ZnCd3Sn4As6Sb2 (P1, triclinic) by HSE06 hybrid DFT (remark: doubtful: it includes the strain energy of another functional's geometry) → mixing energy relative to Cd2Sn2As3Sb and Zn2Sn2As3Sb in the C2 structure 5.768 meV per atom